First-principles data

tetragonal La4SnBi2 (I-42d), (301) slab by r2SCAN+rVV10 → surface energy σ 0.95 J m⁻²
tetragonal ScMn2Pd9 (P4/mmm), (100) slab by r2SCAN meta-GGA → surface energy σ 1.71 J m⁻²
trigonal CoCu3Al6 (P3m1), (10-14) slab, NM calculation by r2SCAN meta-GGA → surface energy σ 1.62 J m⁻²
tetragonal AgCuCdSnSe4 (I-4), (103) slab by r2SCAN+rVV10 → surface energy σ 0.56 J m⁻²
Lu3CO2 (C2/c), (10-1) surface by r2SCAN meta-GGA → surface energy σ 1.31 J m⁻²
Ba2Sr3Pd (Immm), (001) surface by r2SCAN meta-GGA → surface energy σ 0.34 J m⁻²
rhombohedral GeSb2Te4 (R3m), (0001) slab by r2SCAN+rVV10 → surface energy σ 0.17 J m⁻²
monoclinic Ba4LaO(BO3)3 (Cm), (20-1) slab by r2SCAN meta-GGA → surface energy σ 0.50 J m⁻²
rhombohedral Zr3TaCo8 (R3m), (01-18) slab by r2SCAN meta-GGA → surface energy σ 2.49 J m⁻²
cubic Hf3SiO8 (P-43m), (310) slab by r2SCAN+rVV10 → surface energy σ 1.93 J m⁻²
trigonal MgNi2Sn2 (P-3m1), (11-20) slab, NM calculation by r2SCAN meta-GGA → surface energy σ 0.90 J m⁻²
CuPt-ordered GaAs0.5P0.5 (R3m), (01-18) slab by r2SCAN+rVV10 → surface energy σ 0.94 J m⁻²
rhombohedral InSiTe3 (R-3), (0001) slab by r2SCAN+rVV10 → surface energy σ 0.14 J m⁻²
strontium vanadate fluorapatite (Sr5V3O12F), (11-20) slab by r2SCAN meta-GGA → surface energy σ 0.80 J m⁻²
Hägg carbide (Fe5C2), (11-1) slab by r2SCAN meta-GGA → surface energy σ 2.10 J m⁻²
wolframite-type ScTaO4 (P2/c), (010) slab by r2SCAN meta-GGA → surface energy σ 1.05 J m⁻²
cubic Sc3TaOs4 (Im-3m), (321) slab by r2SCAN meta-GGA → surface energy σ 2.69 J m⁻²
scheelite-type LiBiF4, (123) slab by r2SCAN meta-GGA → surface energy σ 0.46 J m⁻²
tetragonal RhZn4 (I4/m), (101) slab by r2SCAN meta-GGA → surface energy σ 1.37 J m⁻²
KLiSO4 (Pna21), (110) surface by r2SCAN meta-GGA → surface energy σ 0.37 J m⁻²
cubic ZrRhBi (F-43m), (110) slab by r2SCAN meta-GGA → surface energy σ 1.47 J m⁻²
orthorhombic LaAg10Al2 (Fmmm), (133) slab by r2SCAN meta-GGA → surface energy σ 1.06 J m⁻²
orthorhombic SmIrSb (Pnma), (210) slab by r2SCAN meta-GGA → surface energy σ 1.13 J m⁻²
monoclinic HfZr5N5 (C2/m), (20-1) slab by r2SCAN meta-GGA → surface energy σ 1.65 J m⁻²